Computed values

Formula  Symmetry  Theory  Cell volume per atom [Å³ per atom]
W2O5  P2/m  r2SCAN+U  13.4
orthorhombic Cs2AlBS4  Fddd  r2SCAN+rVV10  27.9